First-principles data

monoclinic RbIn3S5 (P2/m, monoclinic) by r2SCAN+rVV10 → energy above hull 0.0 meV/atom, cohesive energy 3.66 eV/atom, density 4.44 g/cm³
monoclinic Ba2CaAg2CuF14 (C2/c, monoclinic) by r2SCAN → energy above hull 42 meV/atom, cohesive energy 4.08 eV/atom, density 5.08 g/cm³